DFT results

orthorhombic KAuO$_{2}$ (Immm) by r2SCAN+rVV10 → ΔH$_{f}$ -0.91 eV/atom
orthorhombic Cs$_{2}$NaBi (Cmcm) by GGA-PBE → ΔH$_{f}$ -0.38 eV/atom
tetragonal NaSrSb (P4/nmm) by r2SCAN meta-GGA → ΔH$_{f}$ -1.01 eV/atom
monoclinic YHfO$_{2}$N (Cm) by r2SCAN meta-GGA → ΔH$_{f}$ -3.09 eV/atom
monoclinic RbP$_{3}$O$_{8}$ (C2) by r2SCAN meta-GGA → ΔH$_{f}$ -2.25 eV/atom
elpasolite Cs$_{2}$NaYBr$_{6}$ (Fm-3m) by HSE06 hybrid DFT → ΔH$_{f}$ -2.02 eV/atom
Ba2H3I (P-3m1) by r2SCANh → ΔH$_{f}$ -1.08 eV/atom
LiYSn (P63/mmc) by r2SCAN meta-GGA → ΔH$_{f}$ -0.70 eV/atom